GaSb, doped with 10^20.05 cm⁻³ Zn, grown at 700 °C with anion share 0 and 10^−1 bar of hydrogen, annealed at 400 °C by VASP (PBEsol with hybrid band edges) → log₁₀ of the hole density in cm⁻³ 20.05, acceptor binding energy 0.0107 eV, compensating charge density (log10 of the value in cm⁻³) 17.58, common logarithm of the solubility per cubic centimeter 20.13, dopant supersaturation -0.0430 eV